| crystal | system | theory | remark | bond dissociation energy at 0 K [eV] |
|---|---|---|---|---|
| gas-phase dissociation AlMe3(CO) → AlMe2(CO) + CH3 | - | ωB97M-V//ωB97X-D3(BJ) | not checked against measurements | 3.10 |
| unimolecular decomposition of As2H4(g) to AsH2AsH(g) and H(g) | parent molecule: diarsane | CCSD(T)//ωB97X-D3(BJ) | not checked against measurements | 3.05 |
| the gas-phase dissociation Ti(vinyl)(OMe)3 → Ti(OMe)3 + C2H3 | - | PBE0-D3(BJ)//ωB97X-D3(BJ) | not checked against measurements | 2.68 |
| unimolecular decomposition of SiOClBr(g) to SiOBr(g) and Cl(g) | - | CCSD(T)//ωB97X-D3(BJ) | not checked against measurements | 4.23 |
| the gas-phase dissociation IrHCl2 → IrCl2 + H | - | r²SCAN-D4//ωB97X-D3(BJ) | not checked against measurements | 2.84 |
| the gas-phase dissociation CH3F → CH3 + F | - | PBE0-D3(BJ)//ωB97X-D3(BJ) | not checked against measurements | 4.61 |
| gas-phase dissociation BHEt2 → BEt2 + H | - | r²SCAN-D4//ωB97X-D3(BJ) | not checked against measurements | 4.19 |
| unimolecular decomposition of RuO2F2(g) to RuOF2(g) and O(g) | - | B2GP-PLYP-D3(BJ)//ωB97X-D3(BJ) | not checked against measurements | 3.96 |
| unimolecular decomposition of SiF3(OSiH3)(g) to SiF2(OSiH3)(g) and F(g) | - | PBE0-D3(BJ)//ωB97X-D3(BJ) | not checked against measurements | 6.77 |
| the gas-phase dissociation Co(CO)(NO)(OH2) → Co(CO)(OH2) + NO | - | r²SCAN-D4//ωB97X-D3(BJ) | not checked against measurements | 2.27 |
| gas-phase dissociation InMe(OH)2 → InMe(OH) + OH | - | PBE0-D3(BJ)//ωB97X-D3(BJ) | not checked against measurements | 3.58 |
| gas-phase AlH3(PH3) fragmentation yielding AlH3 and PH3 | - | B2GP-PLYP-D3(BJ)//ωB97X-D3(BJ) | not checked against measurements | 0.58 |
| gas-phase dissociation TiCl(OMe) → TiCl + OCH3 | - | PBE0-D3(BJ)//ωB97X-D3(BJ) | not checked against measurements | 4.63 |
| unimolecular decomposition of AlH2(SH)(g) to AlH(SH)(g) and H(g) | - | r²SCAN-D4//ωB97X-D3(BJ) | not checked against measurements | 3.38 |
| gas-phase H3PO3 fragmentation yielding HOPHO and OH | parent molecule: phosphonic acid | PBE0-D3(BJ)//ωB97X-D3(BJ) | not checked against measurements | 4.88 |
| the gas-phase dissociation RuH(PF3)2 → RuH(PF3) + PF3 | - | r²SCAN-D4//ωB97X-D3(BJ) | not checked against measurements | 1.85 |
| gas-phase dissociation BuPO3H2 → CH3CH2CH2CH2P(O)OH + OH | parent molecule: butylphosphonic acid | r²SCAN-D4//ωB97X-D3(BJ) | not checked against measurements | 4.85 |
| gas-phase dissociation Ni(CO)(CNMe) → Ni(CNMe) + CO | CNMe: methyl isocyanide | B2GP-PLYP-D3(BJ)//ωB97X-D3(BJ) | not checked against measurements | 2.47 |
| gas-phase dissociation SiCl3(acac) → SiCl3 + acac | acac: acetylacetonato | ωB97M-V//ωB97X-D3(BJ) | not checked against measurements | 4.22 |
| gas-phase dissociation TeMe(NHMe) → Te(NHMe) + CH3 | - | r²SCAN-D4//ωB97X-D3(BJ) | not checked against measurements | 1.89 |
| gas-phase dissociation GeMe3(CH2tBu) → GeMe3 + CH2tBu | - | ωB97M-V//ωB97X-D3(BJ) | not checked against measurements | 3.32 |
| gas-phase dissociation Ni(MeCp)(allyl) → Ni(allyl) + MeCp | - | B2GP-PLYP-D3(BJ)//ωB97X-D3(BJ) | not checked against measurements | 4.31 |
| gas-phase dissociation 2-C4F6 → CF3CCCF2 + F | parent molecule: hexafluoro-2-butyne | r²SCAN-D4//ωB97X-D3(BJ) | not checked against measurements | 4.63 |
| unimolecular decomposition of InCl2(NSi2H6)(g) to InCl(NSi2H6)(g) and Cl(g) | - | PBE0-D3(BJ)//ωB97X-D3(BJ) | not checked against measurements | 3.73 |